Crystal & System & Functional & Remark & Result \\
\hline
P63mc phase of ZnO incorporating 2.6×10²¹ Br atoms per cm³ in place of 6.25% of its O atoms & periodic dopants in charge state q = 0, undoped lattice parameters from r2SCAN, w/o SOC & r2SCAN meta-GGA & not checked against measurements & Fermi level above the conduction band edge (undoped host with as many electrons in jellium) 1.785 eV \\
P63mc phase of ZnO incorporating 1.2×10²¹ Ga atoms per cm³ in place of 2.78% of its Zn atoms & periodic dopants in charge state q = 0, undoped lattice parameters from r2SCAN, w/o SOC & HSE06 on r2SCAN geometries & not checked against measurements & Fermi level above the conduction band edge (undoped host with as many electrons in jellium) 1.214 eV \\
InGaZnO$_{4}$:Hf (R3m, 11.1% substitution on the Zn site, [Hf] = 1.4×10²¹ cm⁻³) & Ga and Zn ordered into separate layers, periodic impurities in the neutral charge state, lattice vectors from r2SCAN before doping, SOC off & LAK on r2SCAN geometries & not checked against measurements & Fermi level above the conduction band edge 1.806 eV \\
P63mc phase of ZnO incorporating 2.6×10²¹ Nb atoms per cm³ in place of 6.25% of its Zn atoms & periodic dopants in charge state q = 0, undoped lattice parameters from r2SCAN, w/o SOC & HSE06 on r2SCAN geometries & not checked against measurements & Fermi level above the conduction band edge (undoped host with as many electrons in rigid bands) 1.760 eV; density of states at the Fermi level (undoped host with as many electrons in rigid bands) 3.1e+21 per eV per cm³ \\
nitrogen-doped 4H-SiC (P6_3mc) with [N_C] = 7.6×10²⁰ cm⁻³ (1.56% of that sublattice) & neutral dopant in a periodic supercell, quasi-cubic site with 4 Si neighbors, undoped r2SCAN lattice parameters, 3m site symmetry, without SOC & LAK on r2SCAN geometries & not checked against measurements; another form is close in energy, and other methods may prefer it & Fermi level above the conduction band edge (undoped host with as many electrons in rigid bands) 0.284 eV; density of states at the Fermi level (undoped host with as many electrons in rigid bands) 5.8e+21 per eV per cm³ \\
InAs:Te (F-43m, N_Te = 6.6×10²⁰ cm⁻³, 3.7% of As sites) & ordered neutral dopants, r2SCAN+rVV10 lattice parameters of the pristine host, spin-orbit coupling neglected & TASK on r2SCAN geometries & not checked against measurements & Fermi level above the conduction band edge (undoped host with as many electrons in rigid bands) 1.285 eV; density of states at the Fermi level (undoped host with as many electrons in rigid bands) 3.5e+21 per eV per cm³ \\